First-principles data

Q: What does r²SCAN+rVV10 give for Gd-doped, O-deficient tetragonal HfO2 (P42/nmc) with Gd on 6.25% of cation sites and compensating vacancies on 1.56% of O sites (clamped to the polar phase's (111) plane at +1% biaxial strain, in its own lowest orientation, one quasi-random Hf30Gd2O63 cell) (remark: the tetragonal cell is distorted, and is tetragonal only on average)?
A: The mean net Bader charge of Gd is 2.22 e, the mean net Bader charge of Hf is 2.73 e and the mean net Bader charge of O is -1.37 e.